InPd6Zn5 (Cmmm) | r2SCAN meta-GGA | per-atom electron population of the occupied In(5p) states 2.6 | band center ε_5p − EF of occupied In states -3.91 eV
Sc5CS4 (I4/mmm) | r2SCAN meta-GGA | bare plasma frequency ωpl 4.45 eV | root mean square (RMS) electron velocity on the Fermi surface 5.88 ×10⁵ m/s | ρλ 15.2 ×10⁻¹⁶ Ω m² | plasma frequency along the direction where it is lowest 2.89 eV | maximum plasma energy ħω_p 5.05 eV | ρλ product along the best axis 12.1 ×10⁻¹⁶ Ω m²
Bi3Ca2La4N2 (I4/mmm) | r2SCAN+rVV10 | elastic tensor component C11 103 GPa | elastic tensor component C12 43.4 GPa | elastic tensor component C13 31.1 GPa | elastic tensor component C33 105 GPa | elastic tensor component C44 23.1 GPa | elastic tensor component C66 36.9 GPa
NiSc8Zn2 (C2/m) | r2SCAN meta-GGA | partial DOS of Sc 3d states at EF per eV and Sc atom 0.69 | partial DOS of Ni 3d states at EF per eV and Ni atom 0.37 | partial DOS of Zn 3d states at EF per eV and Zn atom 0.016